{"compound": "Zr5Pb3Se", "space_group": "P63/mcm", "system": "neutral Pb interstitial, 36-atom cell, from the pure elements", "method": "PET-MAD-S 1.6 (machine-learned potential)", "formation energy [eV]": 5.74}
{"compound": "KNa2NiO2", "space_group": "I4/mmm", "system": "neutral potassium vacancy, 30-atom supercell, referenced to the pure elements", "method": "DFT-PBEsol", "formation energy [eV]": 0.61}
{"compound": "PbS2Sn", "space_group": "R-3m", "system": "neutral sulfur-on-tin antisite, 32-atom supercell, referenced to the pure elements", "method": "r2SCAN+rVV10", "formation energy [eV]": 1.82}
{"compound": "Ti3W3Al2C4", "space_group": "P3m1", "system": "neutral W vacancy (site 2 of 3), 48-atom cell, from the pure elements", "method": "DFT-PBEsol", "formation energy [eV]": 0.72}
{"compound": "Y2H2BrI3", "space_group": "P3m1", "system": "neutral I vacancy (site 1 of 3), 32-atom cell, from the pure elements", "method": "DFT (LDA)", "remark": "doubtful: it includes the strain energy of another functional's geometry", "formation energy [eV]": 3.68}
{"compound": "CaRh8Sr3", "space_group": "Cm", "system": "neutral strontium vacancy (next to 3 Ca, 12 Rh and 1 Sr), 36-atom supercell, referenced to the pure elements", "method": "DFT-PBEsol", "formation energy [eV]": 3.23}
{"compound": "Ag2Au10La", "space_group": "P-1", "system": "neutral hydrogen interstitial, 26-atom supercell, referenced to the pure elements", "method": "vdW-DF2", "remark": "doubtful: it includes the strain energy of another functional's geometry", "formation energy [eV]": 1.39}
{"compound": "Mn4ScTi", "space_group": "F-43m", "system": "neutral scandium vacancy, 24-atom supercell, referenced to the pure elements", "method": "MACE-MPA-0 (machine-learned potential)", "formation energy [eV]": 3.60}